Bi on Al's site in alpha-Al2O3 in R-3c (charge -2) was studied in r²SCAN (remark: such values missed their lab check), where its initial-state contribution to the O 1s XPS binding-energy shift from the pristine crystal, averaged over 3 atoms 2.2 Å from the defect centre equals -1.09 eV, its initial-state contribution to the O 1s XPS binding-energy shift from the pristine crystal, averaged over 3 atoms 2.8 Å from the defect centre equals -1.73 eV, its initial-state contribution to the O 1s XPS binding-energy shift from the pristine crystal, averaged over 3 atoms 3.0 Å from the defect centre equals -0.76 eV and its initial-state O 1s BE shift vs. pristine bulk (one atom, 4.2 Å from defect center) equals -0.98 eV.
Zr-site Ru (Ru$_{\mathrm{Zr}}$) in m-ZrO$_{2}$ (charge state -2) was studied in r²SCAN (remark: such values missed their lab check), where its initial-state O 1s BE shift vs. pristine bulk (one atom, 2.0 Å from defect center) equals -0.19 eV, its O 1s E$_{B}$(defective) − E$_{B}$(pristine), initial state only, single atom, 3rd highest value of 3 kinds of site at 2.1 Å from the defect centre equals -0.48 eV, its O 1s BE(defective) − BE(pristine), initial state only, single atom, 2nd highest value of 3 kinds of site at 2.1 Å from the defect centre equals -0.22 eV, its initial-state ΔE$_{B}$(O 1s), defective minus perfect crystal, for a single atom 2.1 Å from the defect centre (highest signed value of 3 site types there) equals -0.06 eV, its initial-state O 1s BE shift vs. pristine bulk (one atom, 2.2 Å from defect center) equals -0.49 eV and its initial-state O 1s BE shift vs. pristine bulk (one atom, 2.3 Å from defect center) equals -0.60 eV.